N substituting for O near the SiO$_2$/Al$_{0.25}$Ga$_{0.75}$N interfaces on both polar faces, Al$_{0.25}$Ga$_{0.75}$N(000$\bar{1}$)/a-SiO$_2$, N face, interface 2, 2.5 Å into a-SiO$_2$, site coordinated by 2 Si
functional: r²SCAN
remark: one site in one model; the same calculation in HSE06 missed its lab check
transition level above valence band of Al0.25Ga0.75N (+1/0): 0.60 eV
transition level above valence band of Al0.25Ga0.75N (0/-1): 1.82 eV